Calculated properties

[r²SCAN] diffusion of the pair of substitutional S and a vacancy on Ni sites along the (110) twin boundary in MnP-type NiSi (remark: not checked against measurements): E_seg relative to the same defect in bulk NiSi (negative = bound) = -0.86 eV